According to PET-OMat-S (machine-learned potential), orthorhombic Mn5In intermetallic (No. 65) has a lowest optical phonon at the zone centre (negative if imaginary) of 130.7 cm⁻¹.
According to DFT-PBEsol, rhombohedral yttrium scandium aluminum oxide (Y2ScAlO6) (No. 148) has a lowest optical phonon at the zone centre (negative if imaginary) of 119.6 cm⁻¹, a mean electronic relative permittivity of 4.508, a long-wavelength refractive index (mean over directions) of 2.123 and a birefringence (extraordinary less ordinary index) of -0.130.
At the rVV10 level, C14H14N4O4 (P-1) shows a lowest optical phonon at the zone centre (negative if imaginary) of 64.04 cm⁻¹.
At the MACE-MPA-0 (machine-learned potential) level, tetragonal molybdenum antimonide (Mo5Sb4) (No. 87) shows a lowest optical phonon at the zone centre (negative if imaginary) of 65.73 cm⁻¹.
According to DFT-HSE06, hexagonal TiZnGa intermetallic (No. 194) has a lowest optical phonon at the zone centre (negative if imaginary) of 68.64 cm⁻¹.
According to PET-OMat-S (machine-learned potential), rhombohedral magnesium nitride chloride (Mg2NCl) (No. 166) has a lowest optical phonon at the zone centre (negative if imaginary) of 79.56 cm⁻¹.
According to HSE12, tetragonal Ta2Re intermetallic (No. 139) has a lowest optical phonon at the zone centre (negative if imaginary) of 165.0 cm⁻¹.
According to SevenNet-l3i5 (machine-learned potential), tetragonal Ir5Cu intermetallic (No. 123) has a lowest optical phonon at the zone centre (negative if imaginary) of 57.95 cm⁻¹.
At the MACE-MPA-0 (machine-learned potential) level, HfSeI2 (R3m) shows a lowest optical phonon at the zone centre (negative if imaginary) of 69.52 cm⁻¹.
At the SevenNet-l3i5 (machine-learned potential) level, orthorhombic MnFeGa intermetallic (No. 62) shows a lowest optical phonon at the zone centre (negative if imaginary) of 38.81 cm⁻¹.
At the SevenNet-l3i5 (machine-learned potential) level, rhombohedral barium lead ruthenium oxide (Ba2PbRu3O9) (No. 166) shows a lowest optical phonon at the zone centre (negative if imaginary) of -125.6 cm⁻¹.
According to PET-OMAD-S (machine-learned potential), HfTiCSi (Pm) has a lowest optical phonon at the zone centre (negative if imaginary) of 123.0 cm⁻¹.